Sc5Ni2Ge (I4/mcm) | r2SCAN meta-GGA | plasma frequency: 2.01 eV | root-mean-square Fermi velocity: 1.73 ×10⁵ m/s | ρ·λ: 23.0 ×10⁻¹⁶ Ω m² | ω$_{p}$,min: 1.83 eV | Drude plasma energy (maximum over directions): 2.33 eV | ρλ product along the best axis: 19.4 ×10⁻¹⁶ Ω m²
trigonal La1 Mg1 Pt2 Sc2 (P$\bar{3}$m1, no. 164) | r2SCAN meta-GGA | plasma frequency: 3.41 eV | root-mean-square Fermi velocity: 3.61 ×10⁵ m/s | ρ·λ: 16.4 ×10⁻¹⁶ Ω m² | ω$_{p}$,min: 3.31 eV | Drude plasma energy (maximum over directions): 3.59 eV | ρλ product along the best axis: 13.4 ×10⁻¹⁶ Ω m²